First-principles data

1. clean W(110) surface, reaction Ru(cymene)(chd) → RuC16H20* + H* + H* (in which further bonds part too; Ru(cymene)(chd) = (1,3-cyclohexadiene)(p-cymene)ruthenium), 1.13 nm² surface unit cell, gas-phase pressure of 10 Pa: transition-state theory on optB88-vdW//r2SCAN+rVV10 (remark: r2SCAN+rVV10 missed its lab check on sticking probabilities; from a constrained structure, not a true saddle; other bonds change too; with estimated vibrations) log10 of the rate constant of the reverse reaction in s⁻¹ at 250 °C -18.0
2. amorphous Si<sub>3</sub>N<sub>4</sub> film surface with NH<sub>2</sub> and NH site densities of 4.3 and 4.3 nm⁻², respectively, reaction N-H* + MoCl5 → N-MoCl4* + HCl at a full inhibitor layer of acetic acid (bound by AcOH + NH2* → C2H3O2* + NH3; 4.3 per nm²), less one molecule per cell,, 1.16 nm² surface unit cell, gas-phase pressure of 10 Pa: transition-state theory on optB88-vdW//r2SCAN+rVV10 (remark: not checked against measurements; a higher saddle may lie on the way; from a constrained structure, not a true saddle; its edge-sharing tetrahedra may be unusually reactive; one patch of a glass that a learned potential made; the by-product is still bonded; the slab has a lower form; with estimated vibrations) log10 of the rate constant of the reverse reaction in s⁻¹ at 400 °C 9.4
3. bare TiN(100), reaction MoCl5 → MoCl4* + Cl* at a full inhibitor layer of bis(dimethylamino)dimethylsilane (bound by SiMe2(NMe2)2 → SiC4H12N* + C2H6N*; 1.1 per nm²), 1.78 nm² cell, gas at 10 Pa: transition-state theory on rev-vdW-DF2//r2SCAN+rVV10 (remark: not checked against measurements; from a constrained structure, not a true saddle; other bonds change too; with estimated vibrations) log10 of the rate constant of the reverse reaction in s⁻¹ at 400 °C 13.1, log10 of the site-normalized forward reaction rate in s⁻¹ at 400 °C, treating the reaction as irreversible 4.1
4. amorphous Al2O3 with 7.2 OH per nm², reaction OctPO3H2 → C8H18O3P* + H* (by O-H scission; OctPO3H2 = octylphosphonic acid), 2.22 nm² cell, gas at 10 Pa: transition-state theory on ωB97M-V//r2SCAN+rVV10 (remark: r2SCAN+rVV10 missed its lab check on sticking probabilities; one patch of a glass that a learned potential made; other bonds change too; the slab has a lower form) log10 of the rate constant of the reverse reaction in s⁻¹ at 250 °C 7.1
5. wurtzite CoO(0001) with 5.7 bridging OH per nm² (a model of cobalt's native oxide), reaction MoO2Cl2 → MoO2Cl* + Cl*, 1.40 nm² cell, gas at 10 Pa: transition-state theory on rev-vdW-DF2//r2SCAN+rVV10 (remark: this method missed its lab check on sticking probabilities; other bonds change too; this method nearly closes the oxide's gap) log10 of the rate constant of the reverse reaction in s⁻¹ at 250 °C 6.0
6. amorphous SiO2 with 4.1 OH per nm², carrying the product of O-H* + Mo(PhEt)2 → O-Mo(PhEt)(PhEt·H)*, reaction Mo(PhEt)(PhEt·H)* + H2 → MoH(PhEt)(PhEt·H)* + H* (with that H on an atom that held the fragment), 1.45 nm² surface unit cell, gas-phase pressure of 10 Pa: transition-state theory on optB88-vdW//r2SCAN+rVV10 (remark: not checked against measurements; a lower path may exist; a product has no bond to the surface, and might desorb; a structure isn't fully relaxed; one patch of a glass that a learned potential made; other bonds change too; the precursor's own reaction is doubtful; the saddle covers only part of the step; the slab has a lower form) log10 of the rate constant of the reverse reaction in s⁻¹ at 250 °C 5.6
7. a-Ta<sub>2</sub>O<sub>5</sub> with an OH site density of 4.7 sites/nm², reaction O-H* + Hf(NMe2)4 → O-Hf(NMe2)3* + HNMe2 (Hf(NMe2)4 = tetrakis(dimethylamido)hafnium) at a full inhibitor layer of acetylacetone (enol) (bound by Hacac + OH* → C5H7O2* + H2O; 3.1 per nm²), less one molecule per cell,, 1.27 nm² surface unit cell, gas-phase pressure of 10 Pa: transition-state theory on HSE06-D3(BJ)//r2SCAN+rVV10 (remark: not checked against measurements; one patch of a glass that a learned potential made; other bonds change too; the slab has a lower form; with estimated vibrations) log10 of the rate constant of the reverse reaction in s⁻¹ at 250 °C 8.3, log10 of the reactive sticking coefficient at 250 °C 0.0
8. bare Ru(0001), reaction Ru(EtCp)(dmpd) → C14H19Ru* + H* (by C-H scission; Ru(EtCp)(dmpd) = (2,4-dimethylpentadienyl)(ethylcyclopentadienyl)ruthenium) at a full inhibitor layer of acetic acid (bound by AcOH → C2H3O2* + ½ H2; 7.6 per nm²), less one molecule per cell,, 1.57 nm² cell, gas at 10 Pa: transition-state theory on r2SCAN+rVV10 (remark: not checked against measurements; a product has no bond to the surface, and might desorb; with estimated vibrations) log10 of the rate constant of the reverse reaction in s⁻¹ at 250 °C 7.0
9. hydroxylated m-ZrO<sub>2</sub>(-111) with 4.5 bridging OH/nm², reaction [C2H5O]* + Hf(NMe2)4 → NMe2* + [C2H5O]Hf(NMe2)3 (Hf(NMe2)4 = tetrakis(dimethylamido)hafnium) at a full inhibitor layer of ethanol (bound by EtOH + OH* → C2H5O* + H2O; 4.5 per nm²), 1.33 nm² surface unit cell, gas-phase pressure of 10 Pa: transition-state theory on optB88-vdW//r2SCAN+rVV10 (remark: not checked against measurements; from a constrained structure, not a true saddle; other bonds change too; with estimated vibrations) log10 of the rate constant of the reverse reaction in s⁻¹ at 250 °C 5.4
10. amorphous WO3 with 4.1 OH per nm² (a model of tungsten's native oxide), reaction [C4H12NSi]H* + MoCl5 → [C4H12NSi]MoCl4* + HCl at a full inhibitor layer of bis(dimethylamino)dimethylsilane (bound by SiMe2(NMe2)2 + 2 H* → SiC4H13N* + C2H7N; 2.0 per nm²), 1.46 nm² cell, gas at 10 Pa: transition-state theory on r2SCAN+rVV10 (remark: not checked against measurements; a product has no bond to the surface, and might desorb; one patch of a glass that a learned potential made; other bonds change too; the reference layer relaxed to a lower form; with estimated vibrations) log10 of the rate constant of the reverse reaction in s⁻¹ at 400 °C 6.7, −k<sub>B</sub> d ln k<sub>des</sub>/d(1/T) of the gaseous product at 400 °C 0.46 eV, log10 of the frequency factor for desorption of the gaseous product in s⁻¹ at 400 °C 14.8, base-10 logarithm of the product desorption rate constant in s⁻¹ at 400 °C 11.3
11. bare Cu(111), reaction HfCp(NMe2)3 → C11H22HfN3* + H* (by C-H scission; HfCp(NMe2)3 = (cyclopentadienyl)tris(dimethylamido)hafnium) at a full inhibitor layer of butylamine (bound by BuNH2 → C4H10N* + ½ H2; 6.1 per nm²), less one molecule per cell,, 1.48 nm² cell, gas at 10 Pa: transition-state theory on optB88-vdW//r2SCAN+rVV10 (remark: not checked against measurements; a higher saddle may lie on the way; a product has no bond to the surface, and might desorb; a surface atom is drawn up, over an unknown barrier; an unconfirmed saddle; with estimated vibrations) log10 of the rate constant of the reverse reaction in s⁻¹ at 250 °C 9.6
12. amorphous HfO2 with 6.7 OH per nm², reaction aniline → aniline* (which only swaps a proton with the surface), 1.19 nm² cell, gas at 10 Pa: transition-state theory on optB88-vdW//r2SCAN+rVV10 (remark: r2SCAN+rVV10 missed its lab check on sticking probabilities; one patch of a glass that a learned potential made; other bonds change too; the saddle may be that of another motion; the step only swaps a proton, and leaves the molecule whole; with estimated vibrations) log10 of the rate constant of the reverse reaction in s⁻¹ at 250 °C 1.7